The (001) surface of PrOs<sub>4</sub>B<sub>4</sub> (P4<sub>2</sub>/n) (Os<sub>2</sub>B<sub>2</sub> termination above Pr) was studied in r²SCAN, where its surface energy σ equals 3.00 J/m^2. Within r2SCAN with HSE06 band edges, a Li<sub>i</sub> center in Au<sub>2</sub>(Se<sub>2</sub>O<sub>5</sub>)(SeO<sub>3</sub>)<sub>2</sub> (C2/c) (atomic chemical potentials pinned by the products of host decomposition) (remark: further charges may be stable) is found to have a defect formation energy ΔH<sub>D</sub>,q (q = +1, E<sub>F</sub> = E<sub>V</sub>) of -0.94 eV. A N<sub>O</sub> center in Sr<sub>2</sub>CuO<sub>2</sub>Br (R-3m) was studied in r2SCAN with HSE06 band edges, where its ε(+/0) − E<sub>v</sub> equals 1.05 eV, its E<sub>c</sub> − ε(+/0) equals 3.13 eV, its ε(0/-) − E<sub>v</sub> equals 2.38 eV and its E<sub>c</sub> − ε(0/-) equals 1.80 eV. The (100) surface of Zn<sub>2</sub>Ge<sub>3</sub>O<sub>8</sub> (P4<sub>3</sub>32) (half a plane of Zn termination above Ge<sub>3</sub>O<sub>8</sub>, 2 Zn, Ge<sub>3</sub>O<sub>8</sub>, 2 Zn, Ge<sub>3</sub>O<sub>8</sub> and 2 Zn) was studied in r²SCAN, where its calculated surface bandgap E<sub>g</sub> equals 2.62 eV.